Simulation summary

crystal & symmetry & method & mean electron effective mass [electron masses] \\
\hline
monoclinic SrSiN2 & No. 14 & r²SCAN & 0.46 \\
LiTaS3 & R3c & r²SCAN & 0.60 \\
trigonal AlGeSbO6 & No. 149 & r²SCAN & 0.28 \\
orthorhombic Ga2AlN3 & No. 36 & r²SCAN & 0.25 \\
monoclinic KSbS2 & No. 15 & r²SCAN & 0.67 \\
Ag3GaTe2I2 & P-4m2 & r2SCAN+rVV10 & 0.16 \\
hexagonal KSnP & No. 186 & r2SCAN+rVV10 & 0.37 \\
NaSbS2 & Pm & r²SCAN & 0.16 \\